DFT results

Crystal  Case  Theory  Remark  Transition level above valence band of amorphous InGaZnO4 (+3/+2) [eV]
oxygen vacancy with incorporated nitrogen near the interface between amorphous SiO₂ and the amorphous InGaZnO₄ beneath it  6.3 Å into the amorphous InGaZnO4 from interface 2  r²SCAN  one site in one model; the glass itself may hold the carrier; includes a wider rearrangement of the stack; an unsure charge correction; the same calculation in HSE06 missed its lab check  1.26